DFT results

Zn2SSe (space group R3m), +2% biaxial strain in the (0001) plane by Stillinger-Weber (force field) -> energy relative to the unstrained cell 7.075 meV/atom, mean in-plane stress, positive in tension 2.600 GPa
cubic Na3Sb (space group Fm-3m), +0.5% uniaxial strain along [001] by LDA -> energy relative to the unstrained cell 0.027 meV/atom, uniaxial stress, positive in tension 0.046 GPa
ordered AlP0.5Sb0.5 (space group P-4m2), (110) plane strained biaxially by -1% by optPBE-vdW -> energy relative to the unstrained cell 1.628 meV/atom, mean in-plane stress, positive in tension -1.018 GPa
Rb2TlI3 (space group Immm), (001) plane strained biaxially by +0.75% by r2SCAN -> energy relative to the unstrained cell 0.358 meV/atom, mean in-plane stress, positive in tension 0.154 GPa
2H-silver aluminate, (0001) plane strained biaxially by -1% by r2SCAN -> energy relative to the unstrained cell 3.010 meV/atom, mean in-plane stress, positive in tension -4.138 GPa
MgZn4Se2Te3 (space group R3m), under uniaxial strain of +2% in the [1-100] direction, other dimensions fixed by SevenNet-l3i5 (machine-learned potential) -> energy relative to the unstrained cell 2.603 meV/atom, uniaxial stress, positive in tension 1.465 GPa
ordered Ge0.75Si0.25 (space group Pmma), (010) plane strained biaxially by +3% by r2SCAN -> energy relative to the unstrained cell 21.72 meV/atom, mean in-plane stress, positive in tension 4.843 GPa
Si5C3 (space group R3m), uniaxial [0001] strain of +2% by r2SCAN (remark: doubtful) -> energy relative to the unstrained cell 6.697 meV/atom
ScGaAlN3 (space group Imm2), uniaxial [010] strain of +0.75% by r2SCAN -> energy relative to the unstrained cell 0.409 meV/atom, uniaxial stress, positive in tension 1.918 GPa
Ba3Sr4O7 (space group Immm), under uniaxial strain of -3.6% in the [001] direction, other dimensions fixed by optB88-vdW -> energy relative to the unstrained cell 12.16 meV/atom, uniaxial stress, positive in tension -5.737 GPa
Ga2AlN2P (space group Imm2), (001) plane strained biaxially by +2.4% by PBEsol -> energy relative to the unstrained cell 8.639 meV/atom, mean in-plane stress, positive in tension 4.296 GPa
TlSiS3 (space group P-31m), +1.5% biaxial strain in the (0001) plane, other dimensions held by PET-OMAD-S+D3(BJ) (machine-learned potential) -> energy relative to the unstrained cell 3.824 meV/atom, mean in-plane stress, positive in tension 1.931 GPa
Cs2MgH4 (space group I4/mmm), uniaxial [100] strain of -1.6% by PBEsol -> energy relative to the unstrained cell 0.540 meV/atom, uniaxial stress, positive in tension -0.584 GPa
SiCN2 (space group Pmn2_1), ε_biax = +3% in the (001) plane, all other strains zero by PBEsol -> energy relative to the unstrained cell 27.31 meV/atom, mean in-plane stress, positive in tension 15.74 GPa
ilmenite-type LiNbO3 (space group R-3), +0.5% biaxial strain in the (0001) plane by PBEsol -> energy relative to the unstrained cell 0.547 meV/atom, mean in-plane stress, positive in tension 1.576 GPa
Ag2Al2SSe3 (space group C2), +2.4% uniaxial strain along [100] by PET-OMAD-S (machine-learned potential) -> energy relative to the unstrained cell 1.771 meV/atom, uniaxial stress, positive in tension 1.050 GPa
ordered Ba0.75Sr0.25O (space group Pm-3m), +3% shear, axes [110] and [001] by CHGNet 0.3.0 (machine-learned potential) -> energy relative to the unstrained cell 1.592 meV/atom, shear stress 0.791 GPa
Cd2Zn2S3Se (space group Cmm2), uniaxial [010] strain of +1.2% by WC -> energy relative to the unstrained cell 0.629 meV/atom, uniaxial stress, positive in tension 0.774 GPa
Mg3Zn3S2Te3Se (space group Cm), uniaxial [010] strain of -1% by r2SCAN -> energy relative to the unstrained cell 0.509 meV/atom, uniaxial stress, positive in tension -0.624 GPa
In2CuGa3O6 (space group C2/m), -3% biaxial strain in the (001) plane by MACE-MPA-0 (machine-learned potential) -> energy relative to the unstrained cell 22.67 meV/atom, mean in-plane stress, positive in tension -10.14 GPa
ordered In0.2Al0.8N (space group Imm2), (001) plane strained biaxially by -1% by PBEsol -> energy relative to the unstrained cell 1.834 meV/atom, mean in-plane stress, positive in tension -2.542 GPa
Hg2Zn3S2Te3 (space group Imm2), uniaxial [100] strain of -2% by Stillinger-Weber (force field) -> energy relative to the unstrained cell 2.121 meV/atom, uniaxial stress, positive in tension -1.295 GPa
Al2WO6 (space group P-31m), (0001) plane strained biaxially by -1.2% by PBEsol -> energy relative to the unstrained cell 4.046 meV/atom, mean in-plane stress, positive in tension -5.867 GPa
TmBi2O4Br (space group P4/mmm), (001) plane strained biaxially by -1.5% by MACE-MPA-0 (machine-learned potential) -> energy relative to the unstrained cell 5.571 meV/atom, mean in-plane stress, positive in tension -3.453 GPa
Na3H2At (space group I4/mmm), (001) plane strained biaxially by +1% by PBEsol -> energy relative to the unstrained cell 0.617 meV/atom, mean in-plane stress, positive in tension 0.520 GPa
tungsten oxytetrachloride (space group I4), (001) plane strained biaxially by +0.5% by r²SCAN+rVV10 -> energy relative to the unstrained cell 0.091 meV/atom, mean in-plane stress, positive in tension 0.124 GPa
PbCdSn2Se4 (space group P2/m), uniaxial [100] strain of +1.5% by PBEsol -> energy relative to the unstrained cell 0.889 meV/atom, uniaxial stress, positive in tension 0.741 GPa
RuAsP (space group Pmn2_1), (001) plane strained biaxially by +3% by PBEsol -> energy relative to the unstrained cell 33.75 meV/atom, mean in-plane stress, positive in tension 11.10 GPa
indium(III) sulfide (space group Imm2), uniaxial [100] strain of +1% by PBEsol+D3(BJ) -> energy relative to the unstrained cell 0.364 meV/atom, uniaxial stress, positive in tension 0.608 GPa
Ba3As2P4N8O6 (space group P-1), under uniaxial strain of +2.4% in the [001] direction, other dimensions fixed by r²SCAN+SOC -> energy relative to the unstrained cell 4.875 meV/atom, uniaxial stress, positive in tension 4.626 GPa
Hf2Ge (space group I4/mcm), under uniaxial strain of +4.5% in the [100] direction, other dimensions fixed by rev-vdW-DF2 -> energy relative to the unstrained cell 28.14 meV/atom, uniaxial stress, positive in tension 10.08 GPa
Hf4PtPd (space group P4/mmm), under uniaxial strain of +2.4% in the [001] direction, other dimensions fixed by r2SCAN (remark: doubtful) -> energy relative to the unstrained cell 5.894 meV/atom